When the carbon interstitial (C_i) in the vicinity of the SiO2–4H-SiC(1-100) interface (1.1 Å into the amorphous SiO2 from interface 1, bonded to 1 C + 1 O at charge +2, bonded to 1 O + 2 Si at charge -2) is calculated with DFT-HSE06 (remark: one site in one model; this method missed its lab check), the vertical transition level for charge +1 to 0 above the VBM of 4H-SiC is 2.06 eV, the Franck-Condon relaxation energy in charge state 0 after the vertical transition from +1 is 0.62 eV, the vertical transition level for charge 0 to +1 above the VBM of 4H-SiC is 0.78 eV, the Franck-Condon relaxation energy in charge state +1 after the vertical transition from 0 is 0.66 eV and the offset ΔQ of the potential energy minima in the configuration coordinate diagram, +1/0 is 2.1 amu^½ Å.